First-principles data

pristine β-Si3N4(0001), N atom (bonded to 2 C and Zr, and to Si of the surface; one of 3 alike) of intact adsorbed ZrCp(NMe2)3, coverage 0.67 per nm² by PBEsol ΔSCF on r2SCAN+rVV10 geometries (remark: its lab check passed, but had no case like this; the surface is metastable, as it has a lower form; partly dissociated, with a bond stretched by over 18%) => core-level N 1s binding energy (from the vacuum level of the adsorbate-free surface, calibrated to one measured line) 404.77 eV, core-level N 1s binding-energy shift (relative to the substrate's own line) 1.95 eV
N on O's site near the interface of amorphous HfO2 on amorphous SiO2, 0.7 Å into the amorphous HfO2 from interface 1, at a site bonded to 1 Hf + 1 Si by HSE06 hybrid DFT (remark: one site in one model; not converged with the cell's size; this method missed its lab check) => effective correlation energy U (charge +2) 1.38 eV, effective correlation energy U (charge +1) 0.72 eV
near-interfacial Si-site C in the SiO2/4H-SiC(11-20) system, 0.6 Å into the amorphous SiO2 from interface 2, at a site bonded to 1 C + 3 O by HSE06 hybrid DFT (remark: one site in one model) => net spin moment (charge state +2) 0.00 μB, length of the C atom's shortest bond, to O (charge state +2) 1.284 Å, intrinsic atomic orbital (IAO) charge of the C atom (charge state +2) 0.63 e
hexagonal TaN (space group P-6m2, hexagonal), diffusion of interstitial indium by r2SCAN meta-GGA (remark: not checked against measurements) => migration barrier (within the (001) plane) 3.82 eV, upper bound on the migration barrier (in all three dimensions) 3.91 eV, solution energy at the highest saddle (against bulk In) 19.37 eV, energy of the true interstitial above the lowest form, where it takes a host atom's site 0.54 eV, migration barrier as a true interstitial, never resting on a host atom's site 3.27 eV
amorphous In-Zn-O (In:Zn = 2:1) containing one interstitial N2 molecule, mean over sites beside voids by DD-PBE0 (remark: a learned potential made the glass; not checked against measurements; a lower hop is often missed; one hop doesn't show how mobile it is) => lowest single-hop barrier (charge 0, N2 moves to another place) 1.28 eV
zinc-blende Si0.5Ge0.5, Co_{Si}, an ordered alloy, charge -1, spin 1, about Cs symmetry, nucleus: Si with 4 Ge at 2.41 to 2.42 Å, 3.9 Å from the atom with the most spin, mean of 2 alike by HSE06 hybrid DFT (remark: rough, as it's sensitive to the k-mesh; the isotropic part lacks core polarization) => isotropic ²⁹Si hyperfine coupling a -4.15 MHz, axial ²⁹Si hyperfine coupling b (A∥ = a + 2b) 0.98 MHz
ordered Hf0.5Zr0.5O2 (space group Pc, monoclinic), Al_{Hf}–Ti_{Hf} center, an ordered alloy, in its lowest form at each charge by r2SCAN meta-GGA (remark: not checked against measurements) => relaxation volume (charge -1, Fermi level at the valence band top) -4.8 Å³, relaxation volume (charge -1, Fermi level at the conduction band bottom) -6.9 Å³, slope of the formation energy with tensile biaxial strain in the (001) plane (charge -1, Fermi level at the valence band top) 49 meV/%, slope of the formation energy with tensile strain under uniaxial stress along [100] (charge -1, Fermi level at the valence band top) -26 meV/%
vertically stacked bilayer of ZrSSe over HfSe2 (ZrSSe ordered Se-Zr-S from below) at the midway point between AbC AbC and AbC BcA stacking, sites lettered from the bottom, anions in capitals, strained to a common lattice by optB86b-vdW (remark: not checked against measurements; sensitive to the choice of valence shells) => energy relative to AbC AbC stacking 31.92 meV per unit cell, interlayer spacing between the facing atomic planes 3.184 Å
hexagonal La2O3 with a bare (0001) surface, O atom (bonded to C, and to La of the surface; accepting an H bond from O) of intact adsorbed hexafluoroacetylacetone (enol), coverage 0.83 per nm² by r2SCAN ΔSCF on r2SCAN+rVV10 geometries (remark: its lab check passed, but had no case like this; the substrate's O line converged slowly; a little less sure, as it converged slowly) => core-level O 1s binding-energy shift (relative to the substrate's own line) 2.79 eV, final-state (screening) part of the O 1s shift (relative to the substrate's own line) 1.22 eV
fluorinated monoclinic HfO2(-111), with 18.3 F per nm², surface F atom (bonded to Hf; 0.5 Å below the adsorbate-free surface's top heavy atom) beside intact adsorbed H2O, coverage 0.76 per nm² by HSE06 ΔSCF on r2SCAN+rVV10 geometries (remark: its lab check passed, but had no case like this; the surface is metastable, as it has a lower form; a bond of the surface opens) => core-level F 1s binding energy (from the vacuum level of the adsorbate-free surface, calibrated to one measured line) 691.19 eV
ferroelectric TaLiO3, Ca_{Li} by r2SCAN meta-GGA => unpaired electrons (charge +1) 0.0, unpaired electrons (charge 0) 1
water-induced Ge–O bond scission in the SiGe-oxide model cluster Ge(OH)3-OSiH3 in aqueous media, 4 further explicit waters, in pure water, associative path by ωB97M-V/SMD//B3LYP-D4 (remark: this method missed its lab check) => electronic energy of the third intermediate relative to the separated reactants (adduct) -28.6 kJ/mol, electronic energy of the fourth transition state relative to the separated reactants (Ge-O breaks) -25.0 kJ/mol, electronic energy of the product complex relative to the separated reactants -41.0 kJ/mol